First-principles data

formula & symmetry & case & measured & method & remark & result \\
\hline
MgPd$_{2}$Sb (114) & I4/mmm & slab: large & - & the study of adsorption in BEEF-vdW (on RPBE's structures) & - & BEEF-vdW error estimate for E$_{ads}$(H) 0.08 eV; standard deviation σ$_{BEEF}$ of the binding energy of adsorbed CO 0.15 eV; BEEF-vdW ensemble uncertainty in the adsorption energy difference between H and CO 0.13 eV \\
Cd$_{30}$SnSe$_{21}$S$_{11}$ (100) & Cm & - & - & r2SCAN+rVV10 & may be polar & specific surface energy 0.57 J/m^2 \\
Ba$_{3}$Hf$_{2}$O$_{7}$ & I4/mmm & - & - & r2SCAN & - & bulk elastic modulus 135 GPa \\
CsMoReO$_{7}$ (150) & Cmc2$_{1}$ & - & - & r2SCAN+U+rVV10 & perhaps lowered by a distortion & specific surface energy 0.33 J/m^2 \\
YPd$_{4}$Cu$_{6}$Au$_{2}$ & Cm & - & - & r2SCAN & - & magnetic moment 0.00 μB per atom \\
Cs3Ga3Te2S4 & C2/c & (11-1) surface & - & r2SCAN & - & specific surface energy 0.17 J/m^2 \\
Cu2Nb7TcO20F & Cm & - & - & r2SCAN & - & bulk elastic modulus 220 GPa \\
Zr$_{2}$RuPd$_{2}$ & I4/mmm & - & - & r2SCAN & - & formation enthalpy -0.74 eV/atom \\
Li$_{2}$WO$_{4}$ & R-3 & - & - & r2SCAN & - & bulk elastic modulus 47 GPa \\
Ti$_{7}$O$_{13}$ & C2/m & - & - & r2SCAN & - & modulus of rigidity 72 GPa; Young modulus 192 GPa \\
CaAl$_{2}$SiC$_{3}$ & P6$_{3}$mc & - & - & HSE06 & - & calculated minimum direct energy gap 2.47 eV \\
Al$_{2}$SiO$_{5}$ & Pnnm & - & band gap 9.2 eV (andalusite, 300 K, normal-incidence specular reflectance) & HSE06 & - & calculated band gap 6.86 eV \\
Tl$_{2}$Ti$_{2}$O$_{5}$ & C2/m & - & - & r2SCAN+U+rVV10 & - & modulus of rigidity 26 GPa; Young modulus 69 GPa \\
Hf$_{2}$MnAl$_{3}$ (11-20) & R-3m & - & - & r2SCAN & - & specific surface energy 1.95 J/m^2 \\
BiInSe$_{3}$ & R3m & - & - & r2SCAN & - & electronic contribution to the dielectric constant from r2SCAN 11.98 \\
KTi5Se8 & C2/m & (20-1) facet & - & r2SCAN & - & workfunction 3.38 eV \\